Simulation summary

Crystal & Case & Method & Remark & Quadrupole coupling C_Q of ⁶⁷Zn [MHz] & Field-gradient asymmetry η \\
\hline
InGaZnO$_4$ (amorphous, low density, 5.53 g/cm³) & Zn atom (bonded to 4 O; 3.42 Å from the defect) at an O vacancy (charge 0; the missing O was bonded to 1 In, 2 Ga and 1 Zn; nearest metals Ga at 1.7 Å, Zn at 1.8 Å, In at 2.4 Å, Ga at 2.5 Å and Ga at 3.4 Å) & r²SCAN & such values missed their lab check; a learned potential made the glass & 29.5 & 0.67 \\